## HgZn2S2Se (R3m), (11-20) surface, 5.9 Å film
HISS results
electron affinity: 3.6 eV

## BaV2F6(11-20) slab (P-31m, no. 162), 8.3 Å slab
hybrid DFT (HSE06) results
remark: not the ground state
electron affinity: 1.8 eV

## CuInS2(100) slab (Pnma, no. 62), 19.2 Å slab
DFT (PBEsol) results
electron affinity: 5.1 eV
expt.: CuInS2 (chalcopyrite, I-42d): electron affinity 4.04 eV

## AgInHfS3(010) slab (Cmcm, no. 63), 22.5 Å slab
rMS-RPBEl results
electron affinity: 4.3 eV

## Tl2Se5(010) slab (C2/m, no. 12), 12.3 Å slab
BEEF-vdW results
electron affinity: 4.3 eV

## LiCdBO3(110) slab (P-1, no. 2), 8.8 Å slab
DFT (PBEsol) results
electron affinity: 2.9 eV

## Li2MnTeO6(100) slab (C2, no. 5), 7.1 Å slab
DFT (PBEsol) results
electron affinity: 6.0 eV

## LuPO4(001) slab (I41/a, no. 88), 8.2 Å slab
r2SCAN+rVV10 results
electron affinity: 2.0 eV